* alpha-tantalum metal, Sb as a dilute alloying solute: DFT-r2SCAN heat of solution of antimony on the tantalum sublattice -0.46 eV, ΔH_sol(Sb on Ta site) at saturation 0.67 eV, misfit volume of substitutional antimony on the tantalum sublattice 2.4 Å^3